compound  space group  system  functional  remark  energy of formation [eV per atom]
Sn₂BAs  Cmcm  -  SCAN+rVV10  doubtful: it includes the strain energy of another functional's geometry  0.37
BaLi₂O₂  I4₁/amd  -  DFT-PBEsol  -  -1.99
Ga₃NBi₂  P4/mmm  -  hybrid DFT (HSE06)  -  0.64
CaLaScCu6  P6/mmm  -  hybrid DFT (HSE06)  doubtful: it includes the strain energy of another functional's geometry  -0.08
Mg₆FeCoC₈  P-1  -  DFT-PBEsol  -  0.24
Pt₂Zr₂MoWS₁₂  C2  -  r²SCAN+rVV10  doubtful: it includes the strain energy of another functional's geometry  -0.91
HfPd₆Ge₆  P6/mmm  -  PET-OMat-S (machine-learned potential)  -  -0.35
CaIrP  Pmc2₁  -  hybrid DFT (HSE06)  -  -1.03
As₄SeO₇  P-1  -  rev-vdW-DF2  -  -1.04
MoCu₃Co₂  P-6m2  -  DFT (r2SCAN)  -  0.25
Sc₃BiSe₂  Immm  -  DFT (r2SCAN)  -  -1.45
Fe₄PtPd₃  P4/mmm  -  hybrid DFT (HSE06)  doubtful: it includes the strain energy of another functional's geometry  -0.39
Cu4ZnSn  C2/m  -  BEEF-vdW  doubtful: it includes the strain energy of another functional's geometry  0.04
LaAuSe₂  Pc  -  optPBE-vdW  -  -1.25
UPb2  Cmmm  -  PET-OMat-S (machine-learned potential)  -  0.19
SnZrSe₂Te₂  Cm  -  r²SCAN+D3(BJ)  -  -0.76
Hf8Co3Cu  C222  -  DFT-PBEsol  -  -0.25
LaMnRuP₂  F222  -  hybrid DFT (HSE06)  doubtful: it includes the strain energy of another functional's geometry  -0.76
ordered Sn₀.₅Ge₀.₅P  I-42d  -  SevenNet-l3i5 (machine-learned potential)  doubtful: it relaxed to a cell whose proportions differ from the given one's by over 8%  0.11
MnFe₃PtNi₃  P-4m2  -  DFT (LDA)  doubtful: it includes the strain energy of another functional's geometry  -0.01
LaRhP  I4₁md  -  hybrid DFT (HSE06)  -  -1.47
Na4ZnP2  R-3m  -  hybrid DFT (HSE06)  -  -0.43
Au2GaSn2  Cmc21  -  SevenNet-l3i5 (machine-learned potential)  -  -0.13
MgRhF₆  P-3  -  DFT-PBEsol  doubtful  -2.09
CsMoBr₆  R-3m  -  hybrid DFT (HSE06)  -  -0.97
Sn₂Cd₂SeTe₃  I4/mmm  -  PET-OMAD-S (machine-learned potential)  -  -0.31
Sr₂ZrSnO₆  P2₁/c  -  SevenNet-0 (machine-learned potential)  -  -2.79
PbSnZnSe₃  P3m1  -  hybrid DFT (HSE06)  doubtful: it includes the strain energy of another functional's geometry  -0.47
CsBe₂I₅  C2  -  AM05  doubtful: it includes the strain energy of another functional's geometry  -0.90
MnCo₂Ni  P4/mmm  -  RPA@PBEsol  doubtful: it includes the strain energy of another functional's geometry  0.10
ordered Ta₀.₅Nb₀.₅Co₂  P-3m1  P-3m1 ordering, 62% unlike pairs  SOGGA  doubtful: it includes the strain energy of another functional's geometry  -0.19
CaCuBi  F-43m  -  DFT-PBEsol  -  -0.49